Simulation summary

bare Rh(111), O atom (in H2O; bonded to 2 H, and to Rh of the surface) of reacted H2O2 (split into O (on Rh) and H2O (on Rh)), coverage 1.01 per nm² by RPBE ΔSCF on r2SCAN+rVV10 geometries (remark: other products may be lower) => core-level O 1s binding energy (from the Fermi level, calibrated to one measured line) 533.08 eV
dissociation of adsorbed SiHCH3 into adsorbed CH3 and SiH on the Si-terminated Mo3Si(110) surface by harmonic transition-state theory on optB88-vdW//rev-vdW-DF2 (remark: the same calculation in rev-vdW-DF2 missed its lab check on barriers) => log10 of the forward rate constant in s⁻¹ (200 °C) 0.6, log10 of the forward rate constant in s⁻¹ (300 °C) 2.7, log10 of the forward rate constant in s⁻¹ (400 °C) 4.2, log10 of the backward rate constant in s⁻¹ (300 °C, per site at unit coverages) 4.9
amorphous InGaZnO4 (cooled at 3 K/ps), O atom (bonded to 2 In and 1 Ga; 3.97 Å from the defect) at interstitial H (charge +1; as a hydroxyl; nearest metals Zn at 2.4 Å, In at 2.7 Å, Zn at 2.9 Å, Ga at 3.0 Å and Zn at 3.0 Å) by LAK on r2SCAN geometries (remark: such values missed their lab check; a learned potential made the glass; includes a lasting rearrangement of the glass) => quadrupole coupling C_Q of ¹⁷O 4.88 MHz
β-silicon nitride, oxygen–hydrogen complex (O_i–H_i), charge 0, spin 1/2, about C1 symmetry, nucleus: H with 1 O at 0.97 Å, part of the defect, 0.97 Å from the atom with the most spin by HSE06 (remark: this charge is never the stable one) => principal ¹H hyperfine value (smallest in size) 18.9 MHz, principal ¹H hyperfine value (middle in size) -58.9 MHz, principal ¹H hyperfine value (largest in size) -95.4 MHz